Simulation summary

HSE06 on r²SCAN geometries run on amorphous In-Ga oxide (In:Ga = 1:2), O atom (bonded to 1 In and 2 Ga; 2.32 Å from the defect) at interstitial H (charge -1; as a hydroxyl; nearest metals Ga at 2.5 Å, Ga at 2.6 Å, In at 2.9 Å, In at 3.1 Å and Ga at 3.3 Å) (remark: such values missed their lab check; a learned potential made the glass; it may ionize in a larger cell; metals trap two of the electrons, and in HSE06 such forms are almost never as stable as charge +1) finished: oxygen-17 quadrupolar coupling C_Q = 6.55 MHz
DFT (r2SCAN) run on amorphous In-Ga-Zn oxide (In:Ga:Zn = 5:1:3), O atom (bonded to 2 In and 2 Zn; to 2 In and 1 Zn without the defect; 2.61 Å from the defect) at interstitial H (charge -1; as H on metal; nearest metals Zn at 1.7 Å, Zn at 1.9 Å, In at 2.3 Å, Ga at 2.4 Å and Zn at 3.1 Å) (remark: such values missed their lab check; a learned potential made the glass; usually not the lowest form at this charge) finished: oxygen-17 quadrupolar coupling C_Q = 3.88 MHz, η (EFG) = 0.55
r²SCAN with semicore states run on amorphous InGaZnO_x (In/Ga/Zn molar ratio 1/4/1), O atom (bonded to 1 In and 2 Ga at 1.86 to 2.18 Å), quenched, defect-free, sample ID 3 (remark: such values missed their lab check; a learned potential made the glass) finished: oxygen-17 quadrupolar coupling C_Q = 4.57 MHz
LAK on r²SCAN geometries run on amorphous InGaZnO_x (In/Ga/Zn molar ratio 3/2/1), O atom (bonded to 1 In, 1 Ga and 2 Zn; to 1 Ga and 2 Zn without the defect; 3.30 Å from the defect) at an O vacancy holding one H (charge +1; as H on metal; the missing O was bonded to 1 In, 1 Ga and 1 Zn; nearest metals Ga at 1.7 Å, In at 2.0 Å, Zn at 3.2 Å, Ga at 3.2 Å and In at 3.7 Å) (remark: such values missed their lab check; a learned potential made the glass; includes a lasting rearrangement of the glass; the sign means little, as η is near 1) finished: oxygen-17 quadrupolar coupling C_Q = 2.01 MHz
DFT (r2SCAN) run on amorphous In-Ga-Zn oxide (In:Ga:Zn = 1:1:4), O atom (bonded to 4 Zn; 2.96 Å from the defect) at interstitial H (charge +1; as a hydroxyl; nearest metals Zn at 2.3 Å, Ga at 2.4 Å, Zn at 2.5 Å, Ga at 2.6 Å and Zn at 3.1 Å) (remark: such values missed their lab check; a learned potential made the glass; includes a lasting rearrangement of the glass) finished: oxygen-17 quadrupolar coupling C_Q = 2.23 MHz, η (EFG) = 0.73
HSE06 on r²SCAN geometries run on amorphous ternary oxide containing indium and gallium in a mole ratio of 1 to 5, O atom (bonded to 1 In and 2 Ga; 2.61 Å from the defect) at interstitial H (charge -1; as a hydroxyl; nearest metals Ga at 2.4 Å, In at 2.6 Å, Ga at 2.6 Å, Ga at 2.9 Å and In at 3.2 Å) (remark: such values missed their lab check; a learned potential made the glass; metals trap two of the electrons, and in HSE06 such forms are almost never as stable as charge +1; includes a lasting rearrangement of the glass) finished: oxygen-17 quadrupolar coupling C_Q = 6.08 MHz
DFT (r2SCAN) run on amorphous ternary oxide containing indium and zinc in a mole ratio of 5 to 1, O atom (bonded to 2 In and 2 Zn; 3.88 Å from the defect) at interstitial H (charge -1; as a hydroxyl; nearest metals Zn at 2.5 Å, In at 2.6 Å, In at 2.6 Å, In at 2.7 Å and In at 3.1 Å) (remark: such values missed their lab check; a learned potential made the glass; it may ionize in a larger cell; metals trap two of the electrons, and in HSE06 such forms are almost never as stable as charge +1; includes a lasting rearrangement of the glass) finished: oxygen-17 quadrupolar coupling C_Q = 3.64 MHz, η (EFG) = 0.41
DFT (r2SCAN) run on amorphous ternary oxide containing gallium and zinc in a mole ratio of 5 to 1, O atom (bonded to 3 Ga; to 4 Ga without the defect; 3.62 Å from the defect) at interstitial H (charge +1; as a hydroxyl; nearest metals Ga at 2.5 Å, Ga at 2.6 Å, Ga at 2.6 Å, Ga at 2.7 Å and Ga at 3.3 Å) (remark: such values missed their lab check; a learned potential made the glass; includes a lasting rearrangement of the glass) finished: oxygen-17 quadrupolar coupling C_Q = 4.13 MHz, η (EFG) = 0.76
HSE06 on r²SCAN geometries run on amorphous In-Ga-Zn oxide (In:Ga:Zn = 2:1:3), O atom (bonded to 1 In, 1 Ga and 2 Zn; 3.38 Å from the defect) at an O vacancy (charge +2; the missing O was bonded to 1 Ga and 3 Zn; nearest metals Zn at 2.2 Å, Ga at 2.2 Å, Zn at 2.2 Å, Zn at 2.6 Å and Ga at 3.2 Å) (remark: such values missed their lab check; a learned potential made the glass; includes a lasting rearrangement of the glass; the sign means little, as η is near 1) finished: oxygen-17 quadrupolar coupling C_Q = 3.01 MHz
r²SCAN with semicore states run on amorphous InGaZnO_x (In/Ga/Zn molar ratio 3/1/1), O atom (bonded to 3 In and 1 Zn at 2.10 to 2.24 Å), quenched, defect-free, sample ID 5 (remark: such values missed their lab check; a learned potential made the glass) finished: oxygen-17 quadrupolar coupling C_Q = -1.88 MHz
DFT (r2SCAN) run on amorphous ternary oxide containing indium and zinc in a mole ratio of 1 to 1, O atom (bonded to 1 In and 3 Zn; 2.79 Å from the defect) at an O vacancy holding one H (charge +1; as H on metal; the missing O was bonded to 1 In and 2 Zn; nearest metals Zn at 1.8 Å, Zn at 1.9 Å, In at 2.4 Å, In at 3.4 Å and Zn at 3.5 Å) (remark: such values missed their lab check; a learned potential made the glass) finished: oxygen-17 quadrupolar coupling C_Q = 2.05 MHz, η (EFG) = 0.40
LAK on r²SCAN geometries run on amorphous In-Ga-Zn oxide (In:Ga:Zn = 4:1:1), O atom (bonded to 4 In; 3.38 Å from the defect) at interstitial H (charge +1; as a hydroxyl; nearest metals In at 2.4 Å, In at 2.6 Å, In at 2.7 Å, Ga at 2.8 Å and Ga at 2.8 Å) (remark: such values missed their lab check; a learned potential made the glass; includes a lasting rearrangement of the glass) finished: oxygen-17 quadrupolar coupling C_Q = -1.36 MHz
DFT (r2SCAN) run on amorphous InGaZnO_x (In/Ga/Zn molar ratio 1/1/2), O atom (bonded to 2 In, 1 Ga and 1 Zn; 3.88 Å from the defect) at an O vacancy with one H 2.2 Å away (charge -1; as H on metal; the missing O was bonded to 2 Ga and 1 Zn; the metals nearest to the vacant site are Ga at 1.6 Å, Zn at 1.7 Å, Ga at 2.7 Å, Zn at 3.1 Å and Zn at 3.2 Å) (remark: such values missed their lab check; a learned potential made the glass; metals trap two of the electrons, and in HSE06 such forms are almost never as stable as charge +1; includes a lasting rearrangement of the glass) finished: oxygen-17 quadrupolar coupling C_Q = 3.04 MHz, η (EFG) = 0.55
DFT (r2SCAN) run on amorphous ternary oxide containing gallium and zinc in a mole ratio of 2 to 1, O atom (bonded to 2 Ga and 1 Zn; 2.72 Å from the defect) at an O vacancy holding two H (charge +2; as one H on metal and a hydroxyl; the missing O was bonded to 2 Ga and 2 Zn; nearest metals Ga at 1.7 Å, Ga at 2.3 Å, Zn at 2.4 Å, Zn at 2.5 Å and Ga at 3.5 Å) (remark: such values missed their lab check; a learned potential made the glass) finished: oxygen-17 quadrupolar coupling C_Q = 4.81 MHz, η (EFG) = 0.66
LAK on r²SCAN geometries run on amorphous Ga-Zn oxide (Ga:Zn = 1:5), O atom (neighbours Ga at 1.85 Å (which has 4 O), Ga at 1.89 Å (4 O), Zn at 2.13 Å (2 O), Zn at 2.20 Å (5 O); 3.36 Å from the defect) at an O vacancy holding one H (charge -1; as H on metal; the missing O was bonded to 1 Ga and 3 Zn; nearest metals Zn at 1.6 Å, Zn at 2.2 Å, Zn at 2.2 Å, Ga at 2.3 Å and Zn at 3.3 Å) (remark: such values missed their lab check; a learned potential made the glass; it may ionize in a larger cell; metals trap two of the electrons, and in HSE06 such forms are almost never as stable as charge +1; the sign means little, as η is near 1) finished: oxygen-17 quadrupolar coupling C_Q = 4.02 MHz, η (EFG) = 0.92
DFT (r2SCAN) run on amorphous In-Ga oxide (In:Ga = 2:1), O atom (bonded to 2 In and 2 Ga; 3.61 Å from the defect) at interstitial H (charge -1; as H on metal; nearest metals In at 1.9 Å, In at 2.0 Å, In at 2.3 Å, Ga at 3.2 Å and In at 3.3 Å) (remark: such values missed their lab check; a learned potential made the glass; usually not the lowest form at this charge) finished: oxygen-17 quadrupolar coupling C_Q = 2.99 MHz, η (EFG) = 0.38
HSE06 on r²SCAN geometries run on amorphous ternary oxide containing gallium and zinc in a mole ratio of 1 to 1, O atom (bonded to 2 Ga and 1 Zn; 1.74 Å from the defect) at interstitial H (charge -1; as a hydroxyl; nearest metals Zn at 2.4 Å, Zn at 2.5 Å, Ga at 2.6 Å, Ga at 2.7 Å and Zn at 2.7 Å) (remark: such values missed their lab check; a learned potential made the glass; metals trap two of the electrons; includes a lasting rearrangement of the glass; the sign means little, as η is near 1) finished: oxygen-17 quadrupolar coupling C_Q = -4.65 MHz
LAK on r²SCAN geometries run on amorphous InGaZnO_x (In/Ga/Zn molar ratio 1/2/1), O atom (bonded to 2 Ga; 1.75 Å from the defect) at interstitial H (charge -1; as a hydroxyl; nearest metals Zn at 2.3 Å, Ga at 2.6 Å, In at 2.7 Å, In at 2.7 Å and In at 2.8 Å) (remark: such values missed their lab check; a learned potential made the glass; metals trap two of the electrons, and in HSE06 such forms are almost never as stable as charge +1; includes a lasting rearrangement of the glass) finished: oxygen-17 quadrupolar coupling C_Q = 5.34 MHz
LAK on r²SCAN geometries run on non-crystalline In2O3, O atom (bonded to 4 In; 2.55 Å from the defect) at interstitial H (charge -1; as H on metal; nearest metals In at 1.7 Å, In at 2.2 Å, In at 2.6 Å, In at 2.8 Å and In at 2.9 Å) (remark: such values missed their lab check; a learned potential made the glass; usually not the lowest form at this charge) finished: oxygen-17 quadrupolar coupling C_Q = -1.45 MHz
LAK on r²SCAN geometries run on amorphous ternary oxide containing indium and gallium in a mole ratio of 3 to 1, O atom (bonded to 2 In and 2 Ga at 1.90 to 2.33 Å), quenched, defect-free, sample ID 5 (remark: such values missed their lab check; a learned potential made the glass) finished: oxygen-17 quadrupolar coupling C_Q = -2.40 MHz
HSE06 on r²SCAN geometries run on amorphous InGaZnO4 generated with a cooling rate of 270 K/ps, O atom (bonded to 1 Ga and 3 Zn; 2.98 Å from the defect) at interstitial H (charge -1; as a hydroxyl; nearest metals Zn at 2.3 Å, Zn at 2.4 Å, In at 3.0 Å, Ga at 3.0 Å and In at 3.0 Å) (remark: such values missed their lab check; a learned potential made the glass; metals trap two of the electrons, and in HSE06 such forms are almost never as stable as charge +1) finished: oxygen-17 quadrupolar coupling C_Q = 2.13 MHz
LAK on r²SCAN geometries run on amorphous InGaZnO_x (In/Ga/Zn molar ratio 2/1/1), O atom (bonded to 1 In, 1 Ga and 1 Zn; 3.97 Å from the defect) at interstitial H (charge +1; as a hydroxyl; nearest metals Zn at 2.5 Å, In at 2.5 Å, Ga at 2.7 Å, In at 2.7 Å and In at 2.9 Å) (remark: such values missed their lab check; a learned potential made the glass; includes a lasting rearrangement of the glass) finished: oxygen-17 quadrupolar coupling C_Q = 2.73 MHz
HSE06 on r²SCAN geometries run on non-crystalline Ga2O3, O atom (bonded to 3 Ga; 2.43 Å from the defect) at interstitial H (charge +1; as a hydroxyl; nearest metals Ga at 2.4 Å, Ga at 2.5 Å, Ga at 2.5 Å, Ga at 2.6 Å and Ga at 3.0 Å) (remark: such values missed their lab check; a learned potential made the glass) finished: oxygen-17 quadrupolar coupling C_Q = 4.57 MHz
LAK on r²SCAN geometries run on amorphous InGaZnO_x (In/Ga/Zn molar ratio 10/1/1), O atom (bonded to 3 In at 2.05 to 2.12 Å), quenched, defect-free, sample ID 5 (remark: such values missed their lab check; a learned potential made the glass) finished: oxygen-17 quadrupolar coupling C_Q = 3.95 MHz
HSE06 on r²SCAN geometries run on amorphous ternary oxide containing indium and zinc in a mole ratio of 1 to 3, O atom (bonded to 4 Zn; 3.31 Å from the defect) at interstitial H (charge -1; as H on metal; nearest metals Zn at 1.6 Å, Zn at 1.7 Å, Zn at 2.7 Å, In at 2.9 Å and Zn at 3.2 Å) (remark: such values missed their lab check; a learned potential made the glass; usually not the lowest form at this charge; includes a lasting rearrangement of the glass) finished: oxygen-17 quadrupolar coupling C_Q = -1.55 MHz
HSE06 on r²SCAN geometries run on amorphous InGaZnO_x (In/Ga/Zn molar ratio 4/2/3), O atom (bonded to 1 In, 1 Ga and 1 Zn; 3.17 Å from the defect) at an O vacancy (charge +2; the missing O was bonded to 1 In, 1 Ga and 1 Zn; nearest metals In at 2.3 Å, Zn at 2.7 Å, Zn at 2.7 Å, Ga at 3.2 Å and Ga at 3.4 Å) (remark: such values missed their lab check; a learned potential made the glass; includes a lasting rearrangement of the glass) finished: oxygen-17 quadrupolar coupling C_Q = 4.68 MHz
r²SCAN with semicore states run on amorphous ternary oxide containing indium and zinc in a mole ratio of 2 to 1, O atom (bonded to 2 In and 2 Zn at 2.03 to 2.22 Å), quenched, defect-free, sample ID 8 (remark: such values missed their lab check; a learned potential made the glass) finished: oxygen-17 quadrupolar coupling C_Q = -1.97 MHz
HSE06 on r²SCAN geometries run on amorphous ternary oxide containing indium and zinc in a mole ratio of 1 to 2, O atom (bonded to 1 In and 3 Zn; 2.85 Å from the defect) at interstitial H (charge +1; as a hydroxyl; nearest metals Zn at 2.4 Å, Zn at 2.4 Å, Zn at 2.5 Å, Zn at 2.6 Å and In at 2.8 Å) (remark: such values missed their lab check; a learned potential made the glass) finished: oxygen-17 quadrupolar coupling C_Q = 1.52 MHz
LAK on r²SCAN geometries run on amorphous In-Ga-Zn oxide (In:Ga:Zn = 2:3:1), O atom (bonded to 1 In and 2 Ga; 2.97 Å from the defect) at an O vacancy with one H 2.5 Å away (charge -1; as H on metal; the missing O was bonded to 2 Ga and 1 Zn; the metals nearest to the vacant site are Ga at 1.4 Å, Zn at 1.6 Å, Ga at 2.9 Å, Ga at 3.4 Å and Zn at 3.4 Å) (remark: such values missed their lab check; a learned potential made the glass; metals trap two of the electrons, and in HSE06 such forms are almost never as stable as charge +1) finished: oxygen-17 quadrupolar coupling C_Q = 4.99 MHz
LAK on r²SCAN geometries run on amorphous Ga-Zn oxide (Ga:Zn = 1:2), O atom (bonded to 4 Zn; 3.88 Å from the defect) at interstitial H (charge +1; as a hydroxyl; nearest metals Zn at 2.3 Å, Zn at 2.4 Å, Ga at 2.6 Å, Zn at 2.7 Å and Zn at 3.1 Å) (remark: such values missed their lab check; a learned potential made the glass; includes a lasting rearrangement of the glass) finished: oxygen-17 quadrupolar coupling C_Q = -2.52 MHz
LAK on r²SCAN geometries run on amorphous InGaZnO_x (In/Ga/Zn molar ratio 1/3/6), O atom (bonded to 1 Ga and 3 Zn; 3.36 Å from the defect) at an O vacancy (charge +2; the missing O was bonded to 4 Zn; nearest metals Zn at 2.4 Å, Zn at 2.8 Å, Zn at 3.0 Å, Zn at 3.1 Å and Ga at 3.6 Å) (remark: such values missed their lab check; a learned potential made the glass; includes a lasting rearrangement of the glass) finished: oxygen-17 quadrupolar coupling C_Q = 2.84 MHz
DFT (r2SCAN) run on amorphous ternary oxide containing indium and gallium in a mole ratio of 1 to 1, O atom (neighbours In at 2.09 Å (which has 6 O), In at 2.18 Å (5 O), In at 2.23 Å (6 O); 3.17 Å from the defect) at an O vacancy holding one H (charge -1; as H on metal; the missing O was bonded to 2 In and 1 Ga; nearest metals Ga at 1.9 Å, In at 2.3 Å, In at 2.5 Å, In at 3.6 Å and Ga at 3.7 Å) (remark: such values missed their lab check; a learned potential made the glass; it may ionize in a larger cell; metals trap two of the electrons, and in HSE06 such forms are almost never as stable as charge +1) finished: oxygen-17 quadrupolar coupling C_Q = 4.17 MHz, η (EFG) = 0.76